Computed values

According to r²SCAN+rVV10, tetragonal HfO2:Mg,W (P42/nmc, 6.25% Mg and 6.25% W relative to all cations) (zero external stress, random alloy modelled by one Hf28Mg2W2O64 SQS) (remark: the tetragonal cell is distorted, and is tetragonal only on average) has a mean net Bader charge of Mg of 1.77 e, a mean net Bader charge of Hf of 2.73 e, a mean net Bader charge of W of 3.14 e and a mean net Bader charge of O of -1.35 e.